First-principles data

Calculations on Ni substituting for Hf in m-hafnium(IV) oxide (charge 0, spin 1, about C1 symmetry, nucleus: O with 1 Ni at 2.18 Å and 2 Hf at 2.21 to 2.25 Å, 2.18 Å from the atom with the most spin) with HSE06 (remark: the ground state is unsure) yield a spin-up minus spin-down p occupation in the atom's PAW sphere of 0.746 electrons.

Calculations on a C–C defect pair (C_Si–C_O) in low quartz (silicon(IV) oxide) (charge +1, spin 1/2, about C1 symmetry, nucleus: O with 1 C at 1.33 Å and 1 Si at 1.67 Å, 1.33 Å from the atom with the most spin) with HSE06 yield a spin-up minus spin-down p occupation in the atom's PAW sphere of 0.129 electrons.

With HSE06, we obtain for a H–Ge defect pair (Hᵢ–Ge_Si) in beta-trisilicon tetranitride (charge 0, spin 1/2, about Cs symmetry, nucleus: N with 2 Si at 1.72 to 1.73 Å and 1 Ge at 1.88 Å, 1.88 Å from the atom with the most spin, mean of 2 alike) (remark: this charge is never the stable one) a spin-up minus spin-down p occupation in the atom's PAW sphere of 0.050 electrons.